{"formula": "SiC", "sg": "F-43m, No. 216", "case": "C knock-on, bonded to 4 Si, 184-atom cell at 0 K, kicked along [-0.2 -1 -0.57], 29° from pointing at a bonded neighbour, on a line that passes 0.9 Å from the Si atom 1.6 Å ahead, one trajectory after a recoil of 81 eV", "xc": "r2SCAN molecular dynamics", "residual C vacancy count": 1, "residual Si vacancy count": 0.00, "final count of defect atoms (interstitials + shifted atoms + antisites)": 2, "number of same-species replacements": 0.00, "final PKA displacement [angstrom]": 4.6}